Computed values

r2SCAN+rVV10 predicts that RuBr3F in P2/c has a ρλ along the worst axis of 266 ×10⁻¹⁶ Ω m². r2SCAN gives Rb2ZrSi3O9 in P6_3/m a bandgap (r2SCAN, SOC not included) of 5.63 eV. r2SCAN shifted to the HSE06 gap gives NaLiNpS3 in P2_1/m a calculated absorption onset relative to the band gap of 0.12 eV, a direct optical absorption onset E_onset at 10 μm⁻¹ of 2.75 eV, an α_dir(589 nm) of 0.00 per μm and a theoretical maximum power conversion efficiency of a 0.5 μm thick solar cell from direct absorption of 11.0 %. r2SCAN gives Ti4NbN in C2/c a C46 of -0.4 GPa. r2SCAN gives MoFeAs in Pnma a plasma frequency ωp of 1.55 eV, a Fermi velocity vF (rms) of 1.54 ×10⁵ m/s, a product of electrical resistivity ρ and carrier mean free path λ of 35.7 ×10⁻¹⁶ Ω m², a smallest principal plasma frequency of 1.40 eV, a maximum plasma frequency of 1.68 eV and a figure of merit ρλ along the optimal transport axis of 30.9 ×10⁻¹⁶ Ω m². r2SCAN+U predicts that V4O7F5 in P1 has a formation energy per atom of -2.54 eV per atom. HSE06 predicts that KCd4P3 in R-3m has a calculated electronic band gap of 0.62 eV. HSE06 predicts that ordered In0.5Ga2.5Sn2 in P4/mmm has a calculated electronic band gap of 0.00 eV. r2SCAN + SOC gives LiFe2F6 in P4_2/mnm a MAE per unit volume of 0.22 MJ/m³ and a MCA energy of 0.068 meV per magnetic atom. r2SCAN+U+rVV10 predicts that Na2VCl5 in C2/m has an electron effective mass at 9° from the normal to the ab plane of 42 m_e. HSE06 gives Ca3SbP in C2/m a calculated electronic band gap of 1.26 eV. r2SCAN predicts that YPt2GeSi in P4/nmm has a volume per atom of 17.8 Å3/atom. r2SCAN+rVV10 predicts that InSb2Te in P4/mmm has a C11 of 82.5 GPa, a C12 of 58.9 GPa, a C13 of 23.4 GPa, a C33 of 137 GPa, a C44 of 17.5 GPa and a C66 of 48.5 GPa. r2SCAN gives CdRhNpO6 in P-31c a nearest-neighbour bond length d(Rh–O) of 2.00 Å, a nearest-neighbour bond length d(Np–O) of 2.07 Å and a nearest-neighbour bond length d(Cd–O) of 2.30 Å. HSE06 gives Ba2Ca3Sb4 in P2_1/c a calculated electronic band gap of 0.99 eV. r2SCAN predicts that Mg3PdZn in C2/m has a real part of the dielectric function at 633 nm of -22 and an imaginary permittivity ε″ at 633 nm of 22. r2SCAN predicts that YMn2PN in Cmcm has a ρλ along the worst axis of 70.3 ×10⁻¹⁶ Ω m². r2SCAN+rVV10 gives Ag2ReCl7 in C2/c a silver electric field gradient (Vzz) of -8.08 ×10²¹ V/m², an Ag-site field-gradient asymmetry parameter of 0.60, a rhenium electric field gradient (Vzz) of 4.80 ×10²¹ V/m², a Re-site field-gradient asymmetry parameter of 0.94, a size of the Re NMR quadrupolar coupling CQ of 225 MHz and a maximum rhenium nuclear quadrupole resonance (NQR) frequency of 60.1 MHz. r2SCAN predicts that Ba3Al2SnGe in Imm2 has a width of the hyperbolic region of 0.22 eV and an average imaginary part of the interband relative permittivity (800–2500 nm) of 9.6. r2SCAN predicts that KAu(SeO4)2 in C2/m has a calculated electronic band gap of 1.87 eV. r2SCAN+U predicts that orthorhombic LaCrO3 has a B/G ratio of 1.88, a speed of sound (longitudinal) of 6.87 km s⁻¹, a shear wave velocity of 3.83 km s⁻¹, a vm of 4.27 km s⁻¹, a characteristic Debye temperature Θ of 558 K and a κL,min of 1.6 W/(m·K). r2SCAN gives Ti2Nb2GaC3 in P6_3/mmc a C11 of 414 GPa, a C12 of 97.2 GPa, a C13 of 118 GPa, a C33 of 331 GPa and a C44 of 141 GPa. r2SCAN + SOC predicts that BiTaW2O10 in Amm2 has a spin-splitting energy ΔE (VB) of 12 meV, a magnitude of the conduction-band spin splitting of 7 meV and a linear spin-splitting coefficient of the conduction band of 0.20 eV Å. r2SCAN gives Pd8GeTe2 in C2/m a lightness (L*) of 78, an a* of -1, a CIELAB b* of 8 and a chroma in the CIE L*a*b* colour space of 8. r2SCAN+rVV10 gives AgHfCl6 in C2/m an average Bader volume per Ag atom of 18.8 Å^3, an average Bader volume per Hf atom of 11.4 Å^3 and an average Bader volume per Cl atom of 30.4 Å^3. r2SCAN gives Sc5CS4 in I4/mmm a DOS at the Fermi level of 0.37 per eV per atom. r2SCAN gives KNaCmNbO5 in P4/nmm an effective mass of electrons of 1.10 m_e. r2SCAN predicts that ScMg4Zr in Pmmm has an imaginary part of the interband dielectric function at 3 eV of 5.3 and an imaginary part of the interband dielectric function at 5 eV of 9.3. r2SCAN+U gives MnSb4O12 in P1 an effective mass of holes at 16° to the a-axis of 5.1 m_e, a hole effective mass mh* at 16° from the b* axis of 6.3 m_e and a hole effective mass mh* at 3° from [001] of 33 m_e. r2SCAN gives ordered Ba0.5Sr2.5Ga2 in C2/m a DOS at the Fermi level of 0.70 per eV per atom. r2SCAN predicts that SrCd2 in Imma has a cadmium 4d occupation number per atom of 10 and a centre of gravity of the occupied Cd 4d states with respect to the Fermi energy of -9.00 eV. r2SCAN+rVV10 gives Cs6H3ClF2 in C2/m a volume per atom of 31.2 Å3/atom.